{"formula": "monoclinic O₃SiZn", "sg": "C2/m, No. 12", "case": "neutral oxygen vacancy defect (next to 3 Si and 1 Zn), 30-atom cell, from the pure elements", "xc": "SevenNet-0 (machine-learned potential)", "energy of formation [eV]": 5.78}
{"formula": "monoclinic As₃Hg₂I", "sg": "C2/c, No. 15", "case": "(001) surface, 4.2 Å film", "xc": "PET-OMat-S (machine-learned potential)", "E_surf [J m⁻²]": 0.16}
{"formula": "C15 Au₂Bi", "case": "neutral bismuth antisite on the gold site, 24-atom cell", "xc": "r2SCAN", "mean outward NN displacement Δr around the defect [Å]": 0.077, "maximum atomic displacement in the host lattice [Å]": 0.207}
{"formula": "Cd4TeSe3", "sg": "P-43m", "xc": "PBE+D3(BJ)", "highest Γ-point phonon frequency of the simulation cell [1/cm]": 178.4, "energy relative to the composition-weighted average of CdTe and CdSe in their F4̄3m forms [meV atom⁻¹]": 10.06}
{"formula": "Zr6CN5", "sg": "P2/m", "xc": "PBE", "N(E) within ~0.4 eV of EF [states/eV per atom]": 0.276}
{"formula": "α-quartz O₂Si", "sg": "P3₁21, No. 152", "case": "neutral oxygen vacancy defect, 27-atom cell", "xc": "PBEsol+D3", "computed widest band gap in the vicinity of the Fermi level [eV]": 5.453, "computed E_gap (HOMO-LUMO) [eV]": 5.453, "experiment": "undoped O2Si (α-quartz, P3121): band gap = 8.9 eV"}
{"formula": "Pb2TeS", "sg": "R-3m", "case": "(11-20) surface, 6.5 Å film", "xc": "PBEsol", "WF [eV]": 4.42}
{"formula": "monoclinic C₂SiTi", "sg": "Cm, No. 8", "case": "arsenic atom occupying a carbon lattice site (site 3 of 10), 1 in 20", "xc": "r2SCAN", "cell spin magnetic moment [Bohr magnetons]": 1, "maximum site-projected spin moment [Bohr magnetons]": 0.110}
{"formula": "orthorhombic O₄SiZn₂", "sg": "Pbam, No. 55", "xc": "PBEsol", "reciprocal of the direction-averaged inverse hole effective mass [m0]": 1.164, "Hill-averaged shear modulus GH [GPa]": 72.34, "E_Hill [GPa]": 192.1}
{"formula": "NbZrZn2", "sg": "Cmm2", "xc": "PBEsol", "N(E) within ~0.4 eV of EF [states/eV per atom]": 0.670}
{"formula": "Bi3SbTe6", "sg": "Cm", "case": "neutral Bi vacancy (site 1 of 3), 30-atom cell, from the pure elements", "xc": "PBE+D3(BJ)", "energy of formation [eV]": 2.43}
{"formula": "triclinic CGeSi₅Sn", "sg": "P1, No. 1", "case": "neutral germanium antisite on the carbon site, 32-atom cell", "xc": "r2SCAN", "N(E) within ~0.4 eV of EF [states/eV per atom]": 0.096}
{"formula": "hexagonal N₂NbV", "sg": "P6̄m2, No. 187", "xc": "PET-OMat-S (machine-learned potential)", "formation enthalpy [eV/atom]": -1.12}
{"formula": "Ta2O5", "sg": "Pmmn", "case": "(010) surface, 6.5 Å film", "xc": "PBE", "IP [eV]": 5.50}
{"formula": "AlCu", "sg": "Pmmn", "case": "(001) surface, 5.2 Å film", "xc": "r2SCAN", "computed energy gap [eV]": 0.00, "experiment": "bulk AlCu (body-centered orthorhombic): band gap = 0 eV (metallic, no gap)"}
{"formula": "orthorhombic CNNbTa", "sg": "Pmm2, No. 25", "case": "neutral oxygen at an interstitial site, 32-atom cell", "xc": "PBE", "N(E) within ~0.4 eV of EF [states/eV per atom]": 0.449}
{"formula": "trigonal AlN₂Nb", "sg": "P3̄m1, No. 164", "xc": "MACE-MPA-0 (machine-learned potential)", "formation enthalpy [eV/atom]": -1.01}
{"formula": "KScBr4", "sg": "Cmmm", "case": "(010) surface, 10.6 Å film", "xc": "MACE-MPA-0 (machine-learned potential)", "E_surf [J m⁻²]": 0.01}
{"formula": "spinel MgIn2O4", "sg": "Fd-3m", "xc": "LDA", "K0 [GPa]": 152}
{"formula": "Y3In3Ga2N8", "sg": "Cm", "xc": "SevenNet-0+D3(BJ) (machine-learned potential)", "atomic volume [Å3/atom]": 12.7}
{"formula": "orthorhombic NTiZr", "sg": "Pmn2₁, No. 31", "xc": "PET-OMat-S (machine-learned potential)", "K0 [GPa]": 178}
{"formula": "HfTiSn2O8", "sg": "Imm2", "xc": "PBE", "formation enthalpy [eV/atom]": -2.36}
{"formula": "CdSnSb2", "sg": "R3m", "case": "(11-20) surface, 7.1 Å film", "xc": "PBE", "mean nearest-neighbour distance [Å]": 2.828, "z_max − z_min of the slab's atomic positions [Å]": 5.423, "minimum distance between any two atoms [Å]": 2.790}
{"formula": "WMoGe2Si2", "sg": "Cmmm", "case": "(100) surface, 7.0 Å film", "xc": "PBE", "N(E) within ~0.2 eV of EF [states/eV per atom]": 0.689}